Simulation summary

Crystal & Symmetry & System & Method & Result \\
\hline
Sc3AsTe3 & P21/m & Se substituting for As, 1 in 4 & DFT (PBEsol) & DOS within ~0.4 eV of E_F 0.277 states/eV per atom \\
La₂Rh₃Zn intermetallic & R3̄m & - & mTASK & DOS within ~0.4 eV of E_F 0.405 states/eV per atom \\
L12 VPt₃ & - & Nb on the Pt site, 1 in 24 & DFT (r2SCAN) & DOS within ~0.4 eV of E_F 0.885 states/eV per atom; spin polarization P close to the Fermi level 53.79 %; maximum local spin moment 1.857 μB \\
Ti₂NbCo₃ intermetallic & C2/c & vanadium on the Nb site, 1 in 4 & HISS & DOS within ~0.4 eV of E_F 0.251 states/eV per atom \\